Simulation summary

At the r²SCAN level, SrTaO3 in P4/mbm, no. 127 shows a total DOS at the Fermi energy calculated with SOC of 0.24 per eV per atom.
At the r2SCAN+rVV10 level, orthorhombic CaCl2 in Pnnm, no. 58 shows a specific heat c_v at 298 K of 0.635 J/g·K.
According to r²SCAN, Al2S3 in Cc, no. 9 has a mean Al on-site force constant of 208 N/m and a mean S on-site force constant of 163 N/m.
At the r²SCAN level, the O 1s core level of Ruddlesden-Popper Ba2SnO4 in I4/mmm (reference: IrO2, in space group 136) shows a core-level-to-VBM binding energy difference of 527.64 eV, a core-level binding energy shift of -2.36 eV, an initial-state term of the binding energy shift ΔE_B of -3.80 eV and a final-state contribution to the CLS of 1.44 eV.